[r2SCAN+rVV10, against HSE06's band edges] Cl1 In1 Se1 in P21/c, #14, Zn(In) defect: defect's deepest level, from the nearer band edge = 0.90 eV, defect's donor level, below the conduction-band bottom = 2.01 eV, defect's acceptor level, above the valence-band top = 0.90 eV, defect's classical barrier to capture = 0.61 eV
[r2SCAN] LaPaO4 in I41/amd: volume = 14.0 Å³/atom